First-principles data

Ru (0001), bare, reaction [C2H3O2]* + HfCp2Cl2 → Cl* + [C2H3O2]Hf(C5H5)2Cl* (HfCp2Cl2 = dichlorobis(cyclopentadienyl)hafnium) at a full inhibitor layer of acetic acid (bound by AcOH → C2H3O2* + ½ H2; 7.6 per nm²), 1.57 nm² surface unit cell by r²SCAN+rVV10 (remark: not checked against measurements; from a constrained structure, not a true saddle) => E_TS − E(separated reactants) 3.23 eV, reaction barrier from the adsorbed state 3.70 eV
bare Mo(110), reaction [C6H5N]H* + MoCl5 → [C6H5N]MoCl4* + HCl at a full inhibitor layer of aniline (bound by aniline → C6H6N* + ½ H2; 2.6 per nm²), 1.54 nm² cell by r²SCAN+rVV10 (remark: not checked against measurements) => E_TS − E(separated reactants) -0.56 eV, ΔE_rxn (separated reactants → adsorbed products) -1.33 eV, overall energy change of reaction from isolated reactants to isolated products -0.73 eV
a-Si3N4 with an areal density of 4.3 per nm² for NH2 and 4.3 per nm² for NH, reaction N-H* + MoF6 → N-MoF5* + HF at a full inhibitor layer of acetic acid (bound by AcOH + NH2* → C2H3O2* + NH3; 4.3 per nm²), less one molecule per cell,, 1.16 nm² surface unit cell by optB88-vdW//r²SCAN+rVV10 (remark: not checked against measurements; its edge-sharing tetrahedra may be unusually reactive; one patch of a glass that a learned potential made; the slab has a lower form) => E_TS − E(separated reactants) 0.43 eV, reaction barrier from the adsorbed state 1.21 eV, transition-state destabilization by the inhibitor (positive if raised), inhibited minus uninhibited surface at their respective best sites 0.95 eV, ΔE_rxn (separated reactants → adsorbed products) -0.93 eV, overall energy change of reaction from isolated reactants to isolated products -0.45 eV
a-SiO2 with an OH site density of 4.1 sites/nm², reaction [C4H9O3P]H* + HfI4 → [C4H9O3P]HfI3* + HI at a full inhibitor layer of butylphosphonic acid (bound by BuPO3H2 + OH* → PC4H10O3* + H2O; 3.4 per nm²), less one molecule per cell,, 1.45 nm² surface unit cell by HSE06-D3(BJ)//r²SCAN+rVV10 (remark: not checked against measurements; from a constrained structure, not a true saddle; one patch of a glass that a learned potential made; the products lie above the transition state; the slab has a lower form) => E_TS − E(separated reactants) -1.93 eV